{"compound": "InGaZnO4 (amorphous, quench rate = 270 K/ps)", "system": "O atom (bonded to 1 Ga and 3 Zn; 2.94 Å from the defect) at interstitial H (charge +1; as a hydroxyl; nearest metals Zn at 2.4 Å, Zn at 2.5 Å, Ga at 2.6 Å, In at 2.8 Å and Zn at 2.8 Å)", "method": "r²SCAN", "remark": "not checked against measurements; a learned potential made the glass; includes a lasting rearrangement of the glass; without the cell's charged background, about 0.2 eV higher per unit of positive charge; with the core hole its sign may differ", "O 1s binding energy shift in the initial-state approximation, relative to the O mean in the pristine film [eV]": -0.10, "initial-state O 1s core-level shift (CLS) from the same atom's binding energy in the pristine structure [eV]": -0.04}